Simulation summary

- Nb2TiSnS8 (space group P-1): r2SCAN (remark: doubtful: it includes the strain energy of another functional's geometry) mixing enthalpy with respect to C2/m NbSnS4 and C2/m NbTiS4 29.99 meV atom⁻¹